{"formula": "LiBa2AgSb2", "sg": "P-6m2, #187", "xc": "PET-MAD-S 1.6 (machine-learned potential)", "elastic constant C44 [GPa]": 27.13, "Poisson's ratio (Hill average)": 0.201, "longitudinal speed of sound in a polycrystal [km/s]": 3.650, "transverse speed of sound in a polycrystal [km/s]": 2.233, "elastic Debye temperature [K]": 231.7}
{"formula": "RbScHgBr6", "sg": "P312, #149", "xc": "MACE-MPA-0 (machine-learned potential)", "elastic constant C44 [GPa]": 3.13, "Poisson's ratio (Hill average)": 0.333, "longitudinal speed of sound in a polycrystal [km/s]": 1.985, "transverse speed of sound in a polycrystal [km/s]": 0.994, "elastic Debye temperature [K]": 97.71}
{"formula": "InGeGaTe3", "sg": "I4mm, #107", "xc": "DFT (PBEsol)", "elastic constant C44 [GPa]": 1.91, "Poisson's ratio (Hill average)": 0.392}
{"formula": "Mo2RhNi", "sg": "I4/mmm, #139", "xc": "DFT (PBEsol)", "elastic constant C44 [GPa]": 161.9, "Drude plasma energy (mean over directions) [eV]": 6.094, "Drude plasma energy (in the basal plane) [eV]": 6.622, "Drude plasma energy (along c) [eV]": 4.870, "resistivity times mean free path, ρλ (mean over directions) [10⁻¹⁶ Ω m²]": 7.369, "resistivity times mean free path, ρλ (in the basal plane) [10⁻¹⁶ Ω m²]": 6.723}